a hydrogen-like model (on r2SCAN's band mass) predicts that a substitutional lanthanum impurity at the magnesium site in MgSc2O4 (magnesium scandium oxide) (space group #227) (remark: a hydrogen-like estimate) has a La's donor level below the conduction-band bottom, by HSE06 of 0.07 eV and a defect's deepest level by HSE06, from the nearer band edge of 0.07 eV.